Simulation summary

When Ti(cyclo[CCHCHCHCH])(CH3)2Cp adsorbed on Si-terminated TiSi(210) (axes b < c < a) is calculated with rev-vdW-DF2, the q_Bader(ads) is -1.01 e, the change in work function due to adsorption of one adsorbate per 1.95 nm² is -0.54 eV and the upper end of the adsorbate's harmonic vibrational spectrum is 3160 1/cm.